Simulation summary

Task: estimate the r2SCAN meta-GGA result for the recoil ejection of Hf(NH2) from the surface of (001) surface of aminated monoclinic HfO₂ with bridge-bonded NH₂ (3.8 nm⁻²) and bridge-bonded OH (3.8 nm⁻²) (collective kick of the Hf(NH₂) unit (shared ligands in) along the surface normal, outward, 5 Hf–O and 1 N–Hf bonds to the surface, Hf at −2.15 Å relative to the highest atom, 1.06 nm² cell, 0 K).
Answer: average Bader charge on the bonded Hf neighbours prior to recoil 2.61 e and average Bader charge on the bonded O neighbours prior to recoil -1.32 e

Q: What does HSE06 at r2SCAN's lattice give for the H–La complex (Hᵢ–La(Zr)) in hafnium zirconate [Pc] (polar orthorhombic phase, Hf and Zr in alternate (001) planes, charge -2, C1 symmetry, local vibrational mode: the highest of 3)?
A: The harmonic wavenumber for a supercell of 96 lattice sites with single-k-point sampling is 1429 1/cm.

Q: What does HSE06 hybrid DFT give for an Ir interstitial (Irᵢ) in α-quartz silicon(IV) oxide (charge +2, spin 1/2, about C1 symmetry, nucleus: Ir with 5 O at 2.01 to 2.47 Å, part of the defect and with the most spin) (remark: transition-metal guests' couplings missed their lab check; much of the isotropic part may be the PAW potential's error; the PAW potential made test molecules' isotropic parts too large; the orbital term is left out, and may be large; the isotropic part lacks core polarization; in a test radical the isotropic part was over 25% off the all-electron value)?
A: The isotropic ¹⁹³Ir hyperfine coupling a is 192 MHz.

Q: What does optB88-vdW on rev-vdW-DF2 geometries give for an ordered monolayer of the phosphonic acid C6H2F5O3P (R-PO(OH)2 → RPO3H* + H*, R = pentafluorophenyl, H* on a surface anion) on pristine (110) surface of rutile SnO₂ (1.86 molecules per square nanometre, with 2 in the computational cell) (remark: this kind of calculation missed its lab check; sensitive to the slab's thickness; such changes were mostly too negative; protons moved, so the layer isn't quite the equation's product)?
A: The Φ_coated − Φ_uncoated (step in E_vac at zero band bending) is -0.03 eV.

Task: estimate the r2SCAN on r2SCAN+rVV10 geometries result for a Cl atom (bonded to 2 La of the surface; accepting 2 H bonds from O) of reacted HCl (split into Cl (on La) and H (on O)) on hydroxylated hexagonal La₂O₃(0001) surface at a coverage of 10.0 OH nm⁻² (coverage 0.83 × 10¹⁴ cm⁻²) (remark: one of several forms of this termination; the surface is metastable, as it has a lower form; other products may be lower).
Answer: Bader charge on Cl in the ground state -0.80 e

Q: What does ωB97X-D3(BJ) give for the gas-phase reaction of Pt(CH₃)₂ with HBr giving the oxidative-addition product PtH(CH₃)₂Br (remark: the path may end in a higher isomer of the product)?
A: The ΔS_r(T = 298 K, P = 1 bar) is -133.4 J/(mol K) and the zero-point vibrational energy contribution to the heat of reaction is 13.5 kJ mol⁻¹.

Task: estimate the HSE06 hybrid DFT result for a Si dangling bond bonded to two O atoms and one Si atom near the interface between SiO₂ and Si(111) (1.4 Å into the amorphous SiO2 from interface 1, total charge 0, reaction: Si-H → H in one of that atom's back bonds) (remark: one path at one site in one model; the bonds that change differ from those named; this method missed its lab check).
Answer: activation barrier in the forward direction 2.73 eV, activation energy of the reverse reaction 0.74 eV and E_FS − E_IS 1.99 eV

Task: estimate the HSE06 hybrid DFT result for N on O's site near the interface of amorphous HfO2 on amorphous InGaZn4O7 (1.7 Å into the amorphous HfO2 from interface 2, at a site bonded to 3 Hf) (remark: one site in one model; its depth differs with its charge; this method missed its lab check).
Answer: Fermi contact coupling of 14N at the atom carrying the most spin, charge state +2 27.8 MHz

Task: estimate the binary-encounter-Bethe (BEB) theory on Hartree-Fock orbitals with an ωB97M-V threshold result for gaseous CoI (name: cobalt monoiodide) (remark: not checked against measurements).
Answer: σ_ion (total, electron impact, 10 eV) 0.560 Å² and σ_ion (total, electron impact, 12 eV) 1.74 Å²

Q: What does r2SCAN meta-GGA give for wurtzite Zn0.67Mg0.33O with Sc on 8.33% of the cation sites and compensating vacancies on 4.17% of the cation sites (stress-free, one quasi-random Zn26Mg16Sc4O48 cell, single domain) (remark: not checked against measurements)?
A: The piezoelectric coefficient e31 is -0.43 C/m2, the piezoelectric coefficient e15 is -0.32 C/m2 and the e31,eff of a substrate-clamped thin film is -2.17 C/m2.

Task: estimate the harmonic transition-state theory on RPBE//rev-vdW-DF2 result for the elementary step IrH(PF₃)₄* → Ir(PF₃)₄* + H* on N-covered Ir(111) with 3.7 preadsorbed N atoms per nm² (A = 1.61 nm²) (remark: an adsorbed state may be short-lived; the barrier may be too low, as DFT didn't follow the whole path; the reactant is unbound in this method, so this means little).
Answer: base-10 logarithm of the forward reaction rate constant in s⁻¹ at 200 °C -0.4, base-10 logarithm of the forward reaction rate constant in s⁻¹ at 300 °C 1.8 and base-10 logarithm of the forward reaction rate constant in s⁻¹ at 400 °C 3.3

Q: What does LDA on PBEsol geometries give for random substitution of rhodium by hafnium in metallic rhodium [Fm3̄m] (2.9 defects per 100 lattice sites)?
A: The density of states at the Fermi level is 1.2 states/(eV atom).

Task: estimate the r2SCAN+rVV10//rev-vdW-DF2 result for the decomposition step of surface-bound cyclic CH(CH₃)CH₂CH₂CH₂CH₂ to cyclic C(CH₃)CH₂CH₂CH₂CH₂ plus adsorbed H on Hf/N-terminated HfN(100) (remark: the same calculation in rev-vdW-DF2 missed its lab check).
Answer: activation barrier relative to the adsorbed reactant 1.44 eV and apparent activation barrier, referenced to the gas-phase reactant 0.74 eV

Q: What does HSE06 hybrid DFT give for a Sc-on-Hf substitution (Sc(Hf)) in hafnon (hafnium(IV) silicate) (charge 0, spin 1/2, about C1 symmetry, nucleus: Hf with 8 O at 2.07 to 2.30 Å, 2.16 Å from the atom with the most spin) (remark: a lower, rearranged state exists; the isotropic part lacks core polarization)?
A: The ¹⁷⁷Hf principal hyperfine coupling constant (smallest in magnitude) is -16.3 MHz, the ¹⁷⁷Hf principal hyperfine coupling constant (middle by magnitude) is -17.2 MHz and the largest-magnitude principal value of the ¹⁷⁷Hf hyperfine tensor is -18.7 MHz.

Task: estimate the PBEsol on HSE06 geometries result for Ga on As's site next to Ga on As's site in zinc-blende GaAs [F-43m] (charge +1, spin 1/2, about Cs symmetry, nucleus: As with 4 Ga at 2.44 to 2.47 Å, 4.18 Å from the atom with the most spin, mean of 2 alike) (remark: the ground state is unsure).
Answer: C_Q(⁷⁵As) 11.8 MHz and Voronoi spin population of the atom 0.046 electrons

Task: estimate the rev-vdW-DF2 result for an ordered monolayer of the amine C8H19N (R-NH2 → RNH2*, R = octyl) on pristine (110) surface of rutile GeO₂ (2.8 molecules per square nanometre, with 1 in the computational cell) (remark: this kind of calculation missed its lab check; sensitive to the slab's thickness; such changes were mostly too negative).
Answer: Φ_coated − Φ_uncoated (step in E_vac at zero band bending) -2.78 eV

Q: What does HSE06 on r2SCAN geometries give for AlP (F-43m) with C on 3.12% of the P sites (7.6×10²⁰ cm⁻³) (periodic array of neutral dopants, at the undoped r2SCAN lattice, no spin-orbit coupling) (remark: not checked against measurements)?
A: The number of free holes contributed by each dopant atom is 1 and the calculated band gap E_g of the undoped host is 2.285 eV.

Q: What does PBE0-D3(BJ)/SMD//B3LYP-D4 give for the aqueous cleavage of the Si-O bond of SiF-O at a corner of the cube Si8O12, whose other corners bear H (a cluster model of SiO2) by HF2⁻ (3 further explicit waters, etchant at 1 mol/L, associative path) (remark: this method missed its lab check)?
A: The ΔG(isolated reactants → Si–O cleavage TS4) at 25 °C is 37.0 kJ mol⁻¹ and the Gibbs free energy change from the separated reactants to the product complex at 25 °C is 15.4 kJ mol⁻¹.

Q: What does PBEsol on rescaled r2SCAN geometries give for a free-standing 0.93 nm thick (0001) film of Ti [P63/mmc] (4 atomic layers, 300 K, current along [1-100]) (remark: not checked against measurements; the relaxation wasn't fully converged; functionals differ widely on its moments)?
A: The ballistic conductance per unit width is 11.8 G₀/nm, the ballistic conductance per unit cross-sectional area is 1.00 ×10¹⁵ S/m², the per-area ballistic conductance ratio (G/A)/(G/A)_bulk is 1.59, the σ/σ_bulk in the constant relaxation time approximation with τ = τ_bulk is 1.25 and the majority-spin fraction of the ballistic conductance is 42 %.

Task: estimate the BEEF-vdW on rev-vdW-DF2 geometries result for an ordered monolayer of the amine C10H6F17N (R-NH2 → RNH2*, R = 1H,1H,2H,2H-perfluorodecyl) on clean NiAl(110) surface (remark: not checked against measurements; a small difference, which magnifies errors).
Answer: differential reaction energy per molecule from 2.47 to 2.89 molecules/nm² (negative = favorable) -1.0 eV and differential reaction energy per molecule from 2.89 to 3.46 molecules/nm² (negative = favorable) -1.4 eV

Q: What does HSE06 on r2SCAN geometries give for a Zn atom (bonded to 4 O at 1.95 to 2.00 Å) in a-Ga-Zn-O (cation ratio Ga:Zn = 1:2) (melt-quench model no. 6, without defects) (remark: such values missed their lab check; a learned potential made the glass; the sign means little, as η is near 1)?
A: The ⁶⁷Zn quadrupolar coupling constant C_Q is -18.0 MHz.

Task: estimate the ωB97M-V//r2SCAN+rVV10 result for the reaction Y* + 3 F* + 2 Al(CH3)3(g) → YF(CH3)2(g) + 2 AlF(CH3)2(g) at the added Y atom (originally bonded to 6 F) on YF₃(010) with a single YF₃ unit added (cell area 1.66 nm²) (remark: r2SCAN+rVV10 missed its lab check on which materials etch).
Answer: energy of the overall reaction per atom removed 4.61 eV

Q: What does optB86b-vdW on r2SCAN geometries give for solute Na atoms in zirconium(IV) carbide [Fm3̄m] (rich limits from the elemental reference phases or the onset of spontaneous vacancy formation, neglecting secondary compound phases) (remark: not checked against measurements)?
A: The equilibrium interstitial diffusion activation energy Q in the Zr-rich limit, measured from its lowest-energy site is 2.72 eV and the equilibrium interstitial diffusion activation energy Q in the C-rich limit, measured from its lowest-energy site is 3.91 eV.

Task: estimate the r2SCAN+rVV10 result for CHF₃ on clean Ni(111) (molecular adsorption, coverage 1.20 nm⁻²) (remark: this method missed its lab check).
Answer: adsorption energy, negative when adsorption is favourable -0.26 eV